First-principles data

compound  space group  case  method  remark  result
Rb$_2$CoCl$_2$F$_4$  I4/mmm  -  r2SCAN+U  the magnetic order is undecided  magnetic moment per atom 0.00 Bohr magnetons per atom
silver telluride  P$\bar{3}$m1  -  PBE  -  magnetic moment per atom 0.00 Bohr magnetons per atom
BeAl2O4  P63mc  -  HSE06  -  magnetic moment per atom 0.00 Bohr magnetons per atom
Ta$_2$CuBe$_3$  R$\bar{3}$m  -  r²SCAN  -  magnetic moment per atom 0.09 Bohr magnetons per atom
Rb2CuAuI6  C2/m  -  HSE06  -  calculated band gap E$_g$ 1.06 eV
LiCu$_2$PS$_4$  Pmn2$_1$  -  r2SCANh  -  calculated band gap E$_g$ 2.61 eV
orthorhombic zinc tin nitride  Pna2$_1$  -  HSE06  -  formation enthalpy 0.02 eV atom⁻¹
HgVO$_3$  Pnma  -  r2SCAN+U  -  magnetic moment per atom 0.00 Bohr magnetons per atom
Ag3CuF6  P-31c  -  r2SCAN+rVV10  -  calculated minimum direct energy gap 0.54 eV
NbSiSe4Br4  P1  no spin  r2SCAN+rVV10  -  formation enthalpy -0.73 eV atom⁻¹
NaAsTeSe  Cc  -  r²SCAN  -  atomic volume 29.3 Å³/atom
NiPd  I4$_1$/amd  -  PBE  -  formation enthalpy 0.04 eV atom⁻¹